[r2SCAN+rVV10] rhombohedral CrAt3 [R-3]: nearest neighbours (Cr–At) = 2.83 Å
[r2SCAN+rVV10] triclinic C12H12CoN2O6V2 [P-1]: mean Bader basin volume (N) = 12.8 Å³, mean Bader basin volume (H) = 6.3 Å³, mean Bader basin volume (Co) = 10.2 Å³, mean Bader basin volume (V) = 7.8 Å³, mean Bader basin volume (C) = 10.1 Å³, mean Bader basin volume (O) = 17.5 Å³